Calculated properties

hydroxylated α-Al2O3(0001), with 15.3 bridging OH per nm², reaction O-H* + SiMe4 → O-SiMe3* + CH4 (first ligand exchange), 1.37 nm² cell by HSE06-D3(BJ)//r2SCAN+rVV10 (remark: r2SCAN+rVV10 missed its lab check on barriers) => energy barrier relative to the adsorbed reactants 2.37 eV, ETS relative to the separated reactants 1.84 eV, reverse barrier height measured from the adsorbed product state 1.70 eV, effective barrier with desorption included (largest climb from any state to a later one along the reaction path) 2.37 eV